First-principles data

PBEsol ΔSCF on r2SCAN+rVV10 geometries gives a surface Hf atom (bonded to 4 O, and to 2 O of the adsorbate; 0.7 Å below the adsorbate-free surface's top heavy atom) beside reacted hexafluoroacetylacetone (enol) (split into C5HF6O2 (on Hf and O) and H (on O)) on bare monoclinic HfO2(001) (coverage 0.95 per nm²) (remark: its lab check passed, but had no case like this; the surface is metastable, as it has a lower form; other products may be lower; less sure for a transition metal in a compound) a Hf 4f7/2 CLS relative to the substrate component of -0.24 eV.